Calculated properties

When a freestanding sheet of LuCl<sub>3</sub> (lutetium chloride) is calculated with DFT-HSE06, the calculated electronic band gap is 6.9 eV.